DFT results

* Ni<sub>3</sub>Mg<sub>5</sub>Li<sub>2</sub>O<sub>10</sub> in P-1: r²SCAN formation energy ΔE<sub>cp</sub> relative to the most competing phases 32 meV per atom, cohesive energy of the solid 4.91 eV per atom
* ThInBaCsTe<sub>5</sub> in Cmc2<sub>1</sub>: HSE06 calculated band-gap energy 1.55 eV